At the GLLB-SC level, HfNF (Pmn2₁) shows a hole mass (harmonic mean over directions) of 1.153 m_e. According to r2SCAN+D3(BJ), Sb2SSeTe (R3m) has a hole mass (harmonic mean over directions) of 0.598 m_e.